First-principles data

| formula | space group | case | method | remark | result |
|---|---|---|---|---|---|
| MoNb10 (001) surface | C2/m | thickness t = 12.3 Å | PBEsol | - | surface energy per unit area 2.6 J m⁻² |
| Ni5Fe3 (11-20) surface | R3m | thickness t = 6.2 Å | PET-OMat-S (machine-learned potential) | - | surface energy per unit area 2.4 J m⁻² |
| Mg2HfSnO6 | R3 | Lu substituting for Hf, 1 in 4 | r2SCAN | - | lattice constant a 5.263 Å; unit-cell edge length c 14.19 Å; relative change in volume per atom 0.875 % |
| Sn3Ir4La2Ge | P-4m2 | neutral Ir interstitial (Ir_i), 30-atom supercell, referenced to the pure elements | vdW-DF-cx | doubtful: it includes the strain energy of another functional's geometry | E_form 0.9 eV |
| Cd3SSe2 (10-10) surface | P6_3mc | thickness t = 3.7 Å | HSE06 | - | ionization potential 6.1 eV |
| Au3RbSi | R3m | - | PBEsol | - | V/N 23 Å³/atom |
| double perovskite NbGdSr2O6 | - | - | MS0 | - | maximum spin magnetic moment on a single atom 6.815 μ_B |
| AlCu2Ta | P4/mmm | - | PBEsol | - | mean density of states in a window of roughly ±0.2 eV centred on EF 0.480 states/eV per atom; Fermi velocity averaged over the Fermi surface 5.993 10⁵ m/s |